Calculated properties

Within r2SCAN+DMFT at 600 K with a fixed double counting, Ti₃MnN in Pm-3m (double counting: fixed, bands: r2scan, kelvin: 600) is found to have a magnetic-ion contribution to the states at the poorer edge of the DMFT gap (0 if there is no gap or a wide band sets it) of 0.00 %.

Within diffusion Monte Carlo on cohesion (with LDA's fixed nodes, against r2SCAN), PIO₄ in I-4 is found to have a DMC correction to the cohesive energy of -0.16 eV/atom.

Within GGA-PBEsol, the (10-10) Ti₂BS surface in P6₃/mmc is found to have a surface energy per unit area of 1.9 J m-2.

BaHfWO₆ in Cmmm was studied in r²SCAN, where its mass per unit volume equals 5.95 g cm⁻³, its E_compound − E_competing phases equals 323 meV per atom and its atomization energy per atom equals 6.57 eV/atom.